Calculations on Ni3 Pt1 Si4 [Pm, no. 6] (sheared by +4.5% between the [100] and [010] axes) with r2SCAN+rVV10 yield a density of states within about 0.2 eV of the Fermi level of 0.286 states/eV per atom.
With PBEsol, we obtain for RuIr2Ni3Si3 [Amm2] a density of states within about 0.2 eV of the Fermi level of 0.503 states/eV per atom.
Calculations on Ti2TaVC4 [C2/m] (-4.5% biaxial strain in the (001) plane, other dimensions held) with PW91 yield a density of states within about 0.2 eV of the Fermi level of 0.331 states/eV per atom.
Calculations on CaF2-type PtGa2 with revPBE yield a density of states within about 0.2 eV of the Fermi level of 0.423 states/eV per atom and a mean Fermi velocity of 9.688 10⁵ m/s.
With rVV10, we obtain for SnHgSeTe [R3m] a density of states within about 0.2 eV of the Fermi level of 0.431 states/eV per atom and a mean Fermi velocity of 6.856 10⁵ m/s.
With AM05, we obtain for fcc elemental iron [Fm-3m, no. 225] (remark: not the ground state) a density of states within about 0.2 eV of the Fermi level of 1.778 states/eV per atom, a mean Fermi velocity of 3.531 10⁵ m/s, a spin polarisation near the Fermi level of -6.94 % and a largest spin moment on one atom of 0.485 μB. When it is measured, the ordered moment is 0.7 μB (γ, for Fe, neutron diffraction).
With SCAN, we obtain for Al1 Bi2 O6 Ti1 [P4/mmm, no. 123] a density of states within about 0.2 eV of the Fermi level of 0.292 states/eV per atom.
With SCAN, we obtain for PtSTe [P-6m2] a density of states within about 0.2 eV of the Fermi level of 0.559 states/eV per atom.
Calculations on C2 Ta1 Zr1 [P4/mmm, no. 123] (sheared by +2.25% between the [001] and [110] axes) with PBEsol yield a density of states within about 0.2 eV of the Fermi level of 0.283 states/eV per atom, a mean Fermi velocity of 7.416 10⁵ m/s, an energy relative to the unstrained cell of 3.233 meV/atom and a shear stress of 3.973 GPa.
Calculations on TaRuN2 [P3m1] with LDA yield a density of states within about 0.2 eV of the Fermi level of 0.371 states/eV per atom and a mean Fermi velocity of 5.546 10⁵ m/s.
Calculations on titanium(II) oxide [P4_2/mmc, no. 131] (under 10 GPa) with WC (remark: doubtful) yield a density of states within about 0.2 eV of the Fermi level of 0.565 states/eV per atom.
With optB88-vdW, we obtain for Co4 Fe3 [R-3m, no. 166] (+0.8% [11-20] uniaxial strain) a density of states within about 0.2 eV of the Fermi level of 1.563 states/eV per atom.